Computed values

| Formula | Space group | Method | Remark | Result |
|---|---|---|---|---|
| layered hexagonal MgMoN$_2$ | - | r²SCAN | - | strongest Raman line above 50 cm⁻¹ 575 cm⁻¹; scattering efficiency of the strongest Raman line above 50 cm⁻¹ 4410.4 10⁻⁹ per cm and steradian; scattering efficiency of all the Raman lines above 50 cm⁻¹, longitudinal ones aside 5103.9 10⁻⁹ per cm and steradian; share of the strongest Raman line in the spectrum's area 86 %; highest vibration at Γ, without the longitudinal shift 793 cm⁻¹ |
| InAsS$_4$ | I$\bar{4}$ | r²SCAN+rVV10 | with a line 74% as strong at 79 cm⁻¹ | strongest Raman line above 50 cm⁻¹ 272 cm⁻¹ |